First-principles data

amorphous ternary oxide containing gallium and zinc in a mole ratio of 1 to 1, O atom (bonded to 1 Ga and 2 Zn; to 1 Ga and 3 Zn without the defect; 3.24 Å from the defect) at an O vacancy (charge +2; the missing O was bonded to 2 Ga and 1 Zn; nearest metals Zn at 2.5 Å, Ga at 2.9 Å, Ga at 2.9 Å, Zn at 2.9 Å and Ga at 3.1 Å) by LAK on r2SCAN geometries (remark: such values missed their lab check; a learned potential made the glass; includes a lasting rearrangement of the glass) -> electric quadrupole coupling constant C_Q of the O-17 nucleus 4.37 MHz
a-InGaZnO (In:Ga:Zn = 3:2:1), O atom (bonded to 3 In and 1 Ga; 2.70 Å from the defect) at an O vacancy with one H 3.5 Å away (charge -1; as H on metal; the missing O was bonded to 1 Ga and 3 Zn; the metals nearest to the vacant site are Zn at 1.5 Å, Ga at 1.7 Å, Zn at 2.0 Å, In at 3.3 Å and Ga at 3.5 Å) by r²SCAN (remark: such values missed their lab check; a learned potential made the glass; metals trap two of the electrons, and in HSE06 such forms are almost never as stable as charge +1) -> electric quadrupole coupling constant C_Q of the O-17 nucleus 2.94 MHz, η_Q 0.17
amorphous ternary oxide containing gallium and zinc in a mole ratio of 1 to 5, O atom (bonded to 1 Ga and 3 Zn at 1.92 to 2.13 Å), defect-free, melt-quenched sample 5 by r2SCAN with semicore states (remark: such values missed their lab check; a learned potential made the glass; the sign means little, as η is near 1) -> electric quadrupole coupling constant C_Q of the O-17 nucleus -3.90 MHz
a-InGaZnO (In:Ga:Zn = 1:4:1), O atom (bonded to 3 Ga; 3.48 Å from the defect) at an O vacancy holding two H (charge +2; as one H on metal and a hydroxyl; the missing O was bonded to 2 Ga and 1 Zn; nearest metals Ga at 1.9 Å, Ga at 2.2 Å, Zn at 2.6 Å, Ga at 3.0 Å and Ga at 3.6 Å) by LAK on r2SCAN geometries (remark: such values missed their lab check; a learned potential made the glass) -> electric quadrupole coupling constant C_Q of the O-17 nucleus 5.10 MHz
a-InGaZnO (In:Ga:Zn = 10:1:1), O atom (bonded to 4 In; 3.53 Å from the defect) at interstitial H (charge +1; as a hydroxyl; nearest metals In at 2.8 Å, Zn at 2.8 Å, In at 2.9 Å, Ga at 3.4 Å and In at 3.7 Å) by HSE06 on r2SCAN geometries (remark: such values missed their lab check; a learned potential made the glass; includes a lasting rearrangement of the glass) -> electric quadrupole coupling constant C_Q of the O-17 nucleus 2.69 MHz
a-InGaZnO (In:Ga:Zn = 5:1:6), O atom (bonded to 4 In at 2.11 to 2.39 Å), defect-free, melt-quenched sample 6 by r2SCAN with semicore states (remark: such values missed their lab check; a learned potential made the glass) -> electric quadrupole coupling constant C_Q of the O-17 nucleus -3.37 MHz
a-InGaZnO (In:Ga:Zn = 4:1:1), O atom (bonded to 1 In, 1 Ga and 1 Zn; 3.55 Å from the defect) at interstitial H (charge -1; as a hydroxyl; nearest metals In at 2.6 Å, In at 2.7 Å, In at 2.7 Å, In at 2.7 Å and In at 2.7 Å) by LAK on r2SCAN geometries (remark: such values missed their lab check; a learned potential made the glass; the structure isn't a minimum in HSE06; it may ionize in a larger cell; metals trap two of the electrons, and in HSE06 such forms are almost never as stable as charge +1) -> electric quadrupole coupling constant C_Q of the O-17 nucleus 3.90 MHz
a-InGaZnO (In:Ga:Zn = 1:3:6), O atom (bonded to 2 Ga and 2 Zn; 2.98 Å from the defect) at an O vacancy holding one H (charge +1; as H on metal; the missing O was bonded to 2 Ga and 2 Zn; nearest metals Zn at 1.8 Å, Ga at 1.9 Å, Ga at 2.4 Å, Zn at 2.4 Å and Ga at 3.5 Å) by HSE06 on r2SCAN geometries (remark: such values missed their lab check; a learned potential made the glass) -> electric quadrupole coupling constant C_Q of the O-17 nucleus -2.13 MHz
amorphous ternary oxide containing indium and gallium in a mole ratio of 3 to 1, O atom (bonded to 1 In and 2 Ga; to 2 Ga without the defect; 3.70 Å from the defect) at interstitial H (charge +1; as a hydroxyl; nearest metals Ga at 2.2 Å, In at 2.6 Å, In at 3.0 Å, Ga at 3.1 Å and In at 3.2 Å) by r²SCAN (remark: such values missed their lab check; a learned potential made the glass) -> electric quadrupole coupling constant C_Q of the O-17 nucleus 4.50 MHz, η_Q 0.70
amorphous ternary oxide containing indium and gallium in a mole ratio of 1 to 2, O atom (bonded to 1 In and 2 Ga; 2.69 Å from the defect) (the lower in coupling of 2 such) at an O vacancy holding one H (charge +1; as H on metal; the missing O was bonded to 3 Ga; nearest metals Ga at 1.9 Å, Ga at 2.3 Å, Ga at 2.7 Å, Ga at 2.9 Å and Ga at 2.9 Å) by LAK on r2SCAN geometries (remark: such values missed their lab check; a learned potential made the glass) -> electric quadrupole coupling constant C_Q of the O-17 nucleus 3.09 MHz
amorphous Ga2O3, O atom (bonded to 3 Ga; 2.49 Å from the defect) at an O vacancy with one H 2.3 Å away (charge -1; as H on metal; the missing O was bonded to 3 Ga; the metals nearest to the vacant site are Ga at 1.0 Å, Ga at 1.7 Å, Ga at 3.0 Å, Ga at 3.5 Å and Ga at 3.6 Å) by r²SCAN (remark: such values missed their lab check; a learned potential made the glass; metals trap two of the electrons; includes a lasting rearrangement of the glass) -> electric quadrupole coupling constant C_Q of the O-17 nucleus 6.21 MHz, η_Q 0.24
amorphous ternary oxide containing indium and zinc in a mole ratio of 5 to 1, O atom (bonded to 2 In and 1 Zn; 2.70 Å from the defect) at two interstitial H from a split H2 (charge 0; as one H on metal and a hydroxyl; the metals nearest to either H are In at 1.8 Å, Zn at 2.3 Å, Zn at 2.4 Å, In at 2.8 Å and In at 2.8 Å) by HSE06 on r2SCAN geometries (remark: such values missed their lab check; a learned potential made the glass) -> electric quadrupole coupling constant C_Q of the O-17 nucleus 5.78 MHz